DFT results

| Formula | Space group | System | Theory | Remark | Result |
|---|---|---|---|---|---|
| an adlayer of atomic B on Mo(111) | - | 1.2 nm² cell | rev-vdW-DF2 | - | mean formation energy per adsorbate (0.8 per nm², against BH3(g) and H2(g)) -1.20 eV; mean formation energy per adsorbate (2.5 per nm², against BH3(g) and H2(g)) -1.91 eV; mean formation energy per adsorbate (8.3 per nm², against BH3(g) and H2(g)) -1.80 eV; mean formation energy per adsorbate (11.6 per nm², against BH3(g) and H2(g)) -1.78 eV; mean formation energy per adsorbate (17.5 per nm², against BH3(g) and H2(g)) -1.68 eV; mean formation energy per adsorbate (23.3 per nm², against BH3(g) and H2(g)) -1.61 eV |
| tetragonal Zr2Cu | #139 | r2SCAN structure | PBEsol | the lattice has imaginary phonons at 295 K in one or more functionals | ballistic conductance per area (across the (001) plane) 0.400 ×10¹⁵ S/m²; ballistic conductance per area (across the (100) plane) 0.548 ×10¹⁵ S/m²; ballistic conductance per area (across the (110) plane) 0.532 ×10¹⁵ S/m²; ballistic conductance per area (across the (101) plane) 0.540 ×10¹⁵ S/m²; ballistic conductance per area (across the (111) plane) 0.532 ×10¹⁵ S/m² |
| HfO2:Nd (6.25 cat%) in the monoclinic P21/c phase with compensating V_O on 1.56% of sites | - | stress-free, one quasi-random Hf30Nd2O63 cell | PBEsol | not checked against measurements | shortest edge of the pseudocubic cell 5.122 Å; middle edge of the pseudocubic cell 5.211 Å; longest edge of the pseudocubic cell 5.287 Å |
| gaseous TeHF | - | name: fluorohydridotellurium | ωB97X-D3(BJ) | - | zero-point energy 0.219 eV |
| Ta2Si | I4/mcm | C on Si's site | LAK + defect scattering theory | not checked against measurements; spin-orbit coupling would change it | residual resistivity in the dilute limit (averaged over directions) 14.2 μΩ cm per at.% |
| α-cristobalite SiO2(101) surface with a single-silanol density of 4.9 nm⁻² | - | reaction O-AlMeCl* + H2O + H2O → O-AlCl(OH)* + CH4 + H2O (co-reactant's ligand exchange; following O-H* + AlMe2Cl → O-AlMeCl* + CH4; the grafted Al is bonded to one O and one OH of the surface), 1.63 nm² cell | transition-state theory on ωB97M-V//r2SCAN+rVV10 | r2SCAN+rVV10 missed its lab check on barriers | log10 of the rate constant of crossing the barrier in s⁻¹ (from the adsorbed state, 100 °C) -2.7; log10 of the rate constant of crossing the barrier in s⁻¹ (from the adsorbed state, 200 °C) 0.4; log10 of the rate constant of crossing the barrier in s⁻¹ (from the adsorbed state, 300 °C) 2.4; log10 of the rate constant of crossing the barrier in s⁻¹ (from the adsorbed state, 400 °C) 3.8 |
| Si | - | substitutional Re (Re_Si), charge +1, spin 1, about Td symmetry, nucleus: Si with 4 Si at 2.35 to 2.37 Å, 3.88 Å from the atom with the most spin, mean of 12 alike | HSE06 | a mean over unlike nuclei or directions | net spin on the atom (in its Voronoi cell) 0.021 electrons; net s spin on the atom (in its PAW sphere) 0.003 electrons; net p spin on the atom (in its PAW sphere) 0.009 electrons |
| gaseous AlCl3(CO) | - | name: carbonyltrichloroaluminium | binary-encounter-Bethe (BEB) theory on Hartree-Fock orbitals with an ωB97M-V threshold | not checked against measurements | electron-impact ionization rate coefficient (Maxwellian electrons, kT = 2 eV) 1.7e-16 m³/s; electron-impact ionization rate coefficient (Maxwellian electrons, kT = 3 eV) 1.9e-15 m³/s; electron-impact ionization rate coefficient (Maxwellian electrons, kT = 5 eV) 1.5e-14 m³/s; electron-impact ionization rate coefficient (Maxwellian electrons, kT = 10 eV) 8.9e-14 m³/s |
| beta-Si3N4 | #176 | Pd replacing Si (Pd_Si), net spin 2 μB at charge 0 and 3 μB at charge -1 | r²SCAN | the spin is unsure | mass-weighted displacement ΔQ between the charge states (0/-1) 2.14 amu^½ Å; largest displacement of an atom between the charge states (0/-1) 0.18 Å |
| interface between Al- and Al2-terminated θ-CuAl2(110) slabs with 3.3 interfacial N atoms per nm² | - | listed from the bottom up, close-packed rows parallel | PBEsol | the same calculation in r2SCAN missed its lab check; an idealized interface | work of separation (at the weakest cut) 2.58 J/m² |
| Re single atom on pristine 1H-phase MoSe2 monolayer, free-standing | - | - | HSE06+rVV10 on r2SCAN+rVV10 geometries | not checked against measurements | barrier to pass through the sheet from its deepest site 1.79 eV |
| amorphous InGaZnO4 with 6.9 OH per nm² | - | reaction [C4H9S]* + Ru(tmm)(CO)3 → [C4H9S]Ru(tmm)(CO)2* + CO (Ru(tmm)(CO)3 = tricarbonyl(trimethylenemethane)ruthenium) at a full inhibitor layer of butanethiol (bound by BuSH + OH* → C4H9S* + H2O; 5.2 per nm²), less one molecule per cell,, 1.16 nm² cell | r2SCAN+rVV10 | an unconfirmed saddle; one patch of a glass that a learned potential made; the slab has a lower form | Bader charge of the reacting S atom at the transition state -0.48 e; Bader charge of the reacting Ru atom at the transition state 0.83 e; Bader charge of the reacting C atom at the transition state 1.17 e |
| amorphous In-Zn-O with In:Zn = 2:1 | - | O atom (bonded to 2 In and 2 Zn; to 2 In and 1 Zn without the defect; 3.75 Å from the defect) at interstitial H (charge -1; as a hydroxyl; nearest metals Zn at 2.6 Å, In at 2.7 Å, In at 2.8 Å, Zn at 2.9 Å and In at 3.1 Å) | HSE06 on r2SCAN geometries | such values missed their lab check; a learned potential made the glass; it may ionize in a larger cell; metals trap two of the electrons, and in HSE06 such forms are almost never as stable as charge +1 | quadrupole coupling C_Q of ¹⁷O -2.17 MHz |
| the gas-phase reaction LaCp3(NCMe) → LaCp3 + MeCN | - | NCMe: acetonitrile | PBE0-D3(BJ) | - | La-N distance to the leaving ligand in the reactant 2.675 Å; total Wiberg-Mayer bond order to the leaving ligand 0.32; relaxed force constant of the bond that breaks 49 N/m; Bader charge on the leaving ligand in the reactant 0.02 e; electronic dissociation energy to unrelaxed fragments 73 kJ/mol |
| monoclinic HfO2 | - | Li interstitial (Li_i), charge 0, spin 1/2, about C1 symmetry, nucleus: Li with 5 O at 1.82 to 2.11 Å and 2 Hf at 2.43 to 2.60 Å, part of the defect, 2.43 Å from the atom with the most spin | HSE06 | this charge is never the stable one | isotropic ⁷Li hyperfine coupling a 0.56 MHz; axial ⁷Li hyperfine coupling b (A∥ = a + 2b) 0.80 MHz; quadrupole coupling eQVzz/h of ⁷Li -0.29 MHz; field-gradient asymmetry η 0.62; net spin on the atom (in its Voronoi cell) 0.008 electrons; net p spin on the atom (in its PAW sphere) 0.001 electrons |
| gas-phase reaction Si(CH3)3(N(CH3)2) + cyclo[NHSiH2NHSiH2] → Si(CH3)3(NHSiH2NHSiH2N(CH3)2) | - | second reactant: a molecular model of a silazane ring of two Si; surface modeled: silicon nitride | ωB97X-D3(BJ) | - | Hirshfeld charge on the less positive Si at the reaction site in the product 0.39 e; Hirshfeld charge on the more positive Si at the reaction site in the product 0.43 e |
| cubic Ni3Al | #221 | chlorine trapped by the nickel vacancy, Cl next to 4 Ni and 4 Al | r²SCAN | not checked against measurements; run without spin, though r2SCAN would give the crystal moments; the small cell strains the interstitial, raising its energy | binding energy of interstitial Cl to the vacancy (positive if they attract, without zero-point energy) 3.55 eV; binding energy of interstitial Cl to the vacancy (positive if they attract, with zero-point energy) 3.58 eV |
| gaseous ZrCp | - | name: (cyclopentadienyl)zirconium | binary-encounter-Bethe (BEB) theory on Hartree-Fock orbitals with an ωB97M-V threshold | not checked against measurements; Hartree-Fock's electronic state may differ from DFT's; a ground state's spin is unsure | electron-impact ionization rate coefficient (Maxwellian electrons, kT = 2 eV) 4.5e-15 m³/s; electron-impact ionization rate coefficient (Maxwellian electrons, kT = 3 eV) 1.6e-14 m³/s; electron-impact ionization rate coefficient (Maxwellian electrons, kT = 5 eV) 5.6e-14 m³/s; electron-impact ionization rate coefficient (Maxwellian electrons, kT = 10 eV) 1.8e-13 m³/s |
| bare Pt(111) versus amorphous SiO2 with 4.1 OH per nm² | - | initial uptake of tricarbonyl(1,3-cyclohexadiene)ruthenium with no inhibitor, precursor at 10 Pa | transition-state theory on r2SCAN+rVV10 (no better than guessing on published processes) | this method missed its lab check on sticking probabilities; first steps on ideal surfaces, not a film's selectivity; one patch of a glass that a learned potential made; the limits are for a further step that takes 1 s or no time; the slab has a lower form; this approach missed its lab check on selectivity; uptake on Pt(111) may be too high; uptake on SiO2 may be too low | lower limit of log10 of the uptake rate on Pt(111) over that on SiO2 (150 °C) 4.6; lower limit of log10 of the uptake rate on Pt(111) over that on SiO2 (250 °C) 4.8; lower limit of log10 of the uptake rate on Pt(111) over that on SiO2 (350 °C) 4.9; upper limit of log10 of the uptake rate on Pt(111) over that on SiO2 (150 °C) 12.4; upper limit of log10 of the uptake rate on Pt(111) over that on SiO2 (250 °C) 13.5; upper limit of log10 of the uptake rate on Pt(111) over that on SiO2 (350 °C) 12.0 |
| rutile TiO2 | P42/mnm | Cu on Ti's site, charge 0, spin 3/2, about C1 symmetry, nucleus: Ti with 6 O at 1.81 to 2.14 Å, 3.06 Å from the atom with the most spin | PBEsol on HSE06 geometries | not checked against measurements; a lower, rearranged state exists; the sign means little, as η is near 1 | quadrupole coupling eQVzz/h of ⁴⁷Ti -22.7 MHz |
| gas-phase reaction CuCp(NMe3) → CuCp + NMe3 | - | - | ωB97M(2)//PBE0-D3(BJ) | this method missed its lab check | bond dissociation enthalpy at 298 K 173.2 kJ/mol |
| MgO | Fm-3m | interstitial H next to interstitial H, in its lowest form at each charge | HSE06 | the pair may not be bound; not checked against measurements | lowest principal value of the elastic dipole (positive if it expands the crystal) (charge -2, Fermi level at the valence band top) 20.8 eV; middle principal value of the elastic dipole (positive if it expands the crystal) (charge -2, Fermi level at the valence band top) 26.5 eV; highest principal value of the elastic dipole (positive if it expands the crystal) (charge -2, Fermi level at the valence band top) 27.1 eV |
| a-In–Ga–Zn–O with cation ratio In:Ga:Zn = 2:1:1 | - | In atom (bonded to 5 O; 2.69 Å from the defect) at an O vacancy (charge +2; the missing O was bonded to 3 In and 1 Zn; nearest metals In at 2.2 Å, In at 2.6 Å, Zn at 2.7 Å, In at 2.7 Å and In at 3.3 Å) | r²SCAN | not checked against measurements; a learned potential made the glass; includes a lasting rearrangement of the glass; without the cell's charged background, about 0.2 eV higher per unit of positive charge; with the core hole its sign may differ | initial-state In 1s binding-energy shift (relative to its element's mean in the defect-free film) 0.14 eV; initial-state In 1s binding-energy shift (relative to the same atom without the defect) 0.26 eV |
| fifth transition state in the aqueous cleavage of the Si-N bond of Si(NH2)2(OH)-NHSiH3 (a cluster model of silicon nitride) by HF with HCl | - | 3 further explicit waters, etchant at 1 mol/L, its parts already together, associative path; at this point: Si-N breaks | ωB97M-V/SMD//B3LYP-D4 | - | Si-N Wiberg bond order (bond to the leaving group) 0.09; intrinsic atomic orbital charge on the central Si 1.88 e; intrinsic atomic orbital charge on the leaving N -1.02 e |